According to r2SCAN+D3(BJ), TaW3Se8 in Pmm2 (+1.6% biaxial strain in the (010) plane) has a D(E) averaged from about 0.4 eV below to about 0.4 eV above EF of 0.260 states/eV per atom, a total energy per atom referenced to zero strain of 7.399 meV per atom and an average in-plane stress (tensile positive) of 3.518 GPa.
According to HSE, Eu4La4Sb3As in Amm2 has a D(E) averaged from about 0.4 eV below to about 0.4 eV above EF of 0.502 states/eV per atom, a spin polarization P close to the Fermi level of 15.75 % and a maximum local spin moment of 7.050 μ_B.
According to GGA-PBEsol, Mn2Ru2PtNi3 in No. 12 (lattice parameters set to Mn2Fe2PtNi3 values) has a D(E) averaged from about 0.4 eV below to about 0.4 eV above EF of 1.070 states/eV per atom and a maximum local spin moment of 3.006 μ_B.
At the GGA-PBEsol level, NbMoSi2C4 in No. 156 (ordered P3m1 structure with 40% unlike-atom pairs) shows a D(E) averaged from about 0.4 eV below to about 0.4 eV above EF of 0.462 states/eV per atom.
According to GGA-PBEsol, AuCu3-type UIn3 has a D(E) averaged from about 0.4 eV below to about 0.4 eV above EF of 1.452 states/eV per atom, a G_Hill of 48.00 GPa, an aggregate Young's modulus Y (VRH) of 119.9 GPa, a maximum local spin moment of 2.396 μ_B, a ν_VRH of 0.249 and a longitudinal acoustic velocity (polycrystalline average) of 3.747 km s⁻¹. Experimentally, it has an ordered moment of 1 μB (AuCu3 type, for U, neutron diffraction or Mössbauer).
At the LAK level, CoPt2Ni3Si6 in No. 99 (-1% strain applied along the [110] axis) shows a D(E) averaged from about 0.4 eV below to about 0.4 eV above EF of 0.230 states/eV per atom.
At the LDA level, Ti2Al3Co3 in No. 166 (lattice parameters set to Ti2Al3Pt3 values) (remark: doubtful: the average over energy may be far from the value at the Fermi level itself, and can even change the other way) shows a D(E) averaged from about 0.4 eV below to about 0.4 eV above EF of 1.009 states/eV per atom.
At the BEEF-vdW level, FeAlO4 in P21/c (on the lattice of RuAlO4) shows a D(E) averaged from about 0.4 eV below to about 0.4 eV above EF of 0.319 states/eV per atom, a spin polarization P close to the Fermi level of -54.52 % and a maximum local spin moment of 2.161 μ_B.